r2SCAN+SOC gives CoNi2 (I4/mmm) (+1% biaxial strain in the (001) plane) a net magnetic moment μ of 1.07 μ_B/atom.

HSE06 gives NbCrSr₂O₆ (C2/m, no. 12) (+3% uniaxial strain along [010], other dimensions held) (remark: not the ground state) a net magnetic moment μ of 0.30 μ_B/atom.

r2SCAN predicts that Fe6ZnGe (P4/mmm) (-0.8% biaxial strain in the (001) plane) has a net magnetic moment μ of 1.84 μ_B/atom.

LDA gives AlTiO₃ (R3̄, no. 148) a net magnetic moment μ of 0.20 μ_B/atom.

WC gives L12 Co₃Ti (Pm3̄m, no. 221) (-1.2% biaxial strain in the (110) plane) a net magnetic moment μ of 0.64 μ_B/atom.

r2SCAN+rVV10 gives Ni₆Pt₂PdMn₃ (C2/m, no. 12) a net magnetic moment μ of 1.36 μ_B/atom.

LDA gives RuSF (P3m1, no. 156) a net magnetic moment μ of 0.12 μ_B/atom.

PBEsol+SOC gives CdAu₂Ce (Fm3̄m, no. 225) a net magnetic moment μ of 0.01 μ_B/atom.

r2SCAN+SOC predicts that AlB2-type CrB₂ (+1.5% shear strain between [1-100] and [11-20]) has a net magnetic moment μ of 0.67 μ_B/atom.

r2SCAN+rVV10 predicts that MnBaGe (P4/nmm, no. 129) (-3% biaxial strain in the (100) plane, other dimensions held) has a net magnetic moment μ of 1.31 μ_B/atom.

PBEsol gives Mn2AlB2 MAB phase (Cmmm) (+2% uniaxial strain along [100]) a net magnetic moment μ of 0.14 μ_B/atom.

r2SCAN gives Ir₂Mn (Cmmm, no. 65) (+3.6% uniaxial strain along [010], other dimensions held) a net magnetic moment μ of 0.95 μ_B/atom.